First-principles data

formula & symmetry & functional & remark & mixing energy relative to Bi$_2$Pd and Bi$_2$Rh in the I4/mmm structure [meV/atom] \\
\hline
Bi8PdRh3 & C2/m & DFT-PBEsol & doubtful: the cell and its end members may not have kept one structure & -13.02 \\
Bi$_8$Pd$_3$Rh & C2/m & PET-MAD-S 1.6 (machine-learned potential) & doubtful: the cell and its end members may not have kept one structure & -2.574 \\